DFT results

Task: estimate the r2SCAN ΔSCF on r2SCAN+rVV10 geometries result for a surface Ru atom (bonded to 6 Al and 4 Ru, and to 3 C of the adsorbate; 0.2 Å above the adsorbate-free surface's top heavy atom) beside reacted MgCp2 (split into C5H5Mg (on Al and Ru) and C5H5 (on Ru)) on bare (110) face of RuAl (θ = 1.00 nm⁻²) (remark: its lab check passed, but had no case like this; other products may be lower).
Answer: Ru 3d5/2 binding energy shift relative to the substrate peak 0.64 eV, Ru 3d5/2 initial-state shift vs. the substrate line 0.53 eV and final-state contribution to the Ru 3d5/2 core-level shift relative to the substrate peak 0.11 eV